DFT (PBEsol) predicts that cubic Al₃Sc (Pm-3m) (Cu3Au-type structure, (110) biaxial tension, in-plane strains equal, out-of-plane direction relaxed) (remark: past the first instability in r2SCAN) has a mean in-plane true stress σ∥ (biaxial ε = 14%) of 14.8 GPa, a mean in-plane true stress σ∥ (biaxial ε = 16%) of 15.4 GPa, a mean in-plane true stress σ∥ (biaxial ε = 18%) of 15.7 GPa, a mean in-plane true stress σ∥ (biaxial ε = 20%) of 15.7 GPa, a mean in-plane true stress σ∥ (biaxial ε = 22%) of 15.6 GPa and a mean in-plane true stress σ∥ (biaxial ε = 24%) of 15.5 GPa. DFT (PBEsol) gives Ru (Fm-3m) (in biaxial tension in (100), equal strains in the plane, free along its normal) a mean in-plane true stress σ∥ (biaxial ε = 0.8%) of 3.98 GPa, a mean in-plane true stress σ∥ (biaxial ε = 2%) of 9.66 GPa and a mean in-plane true stress σ∥ (biaxial ε = 4%) of 18.6 GPa.